[PBEsol, on the structure from HSE06, of the electrons alone] Cu2Ti2O5 [C2/m]: refractive index n (PBEsol) = 2.787, PBEsol birefringence = 0.408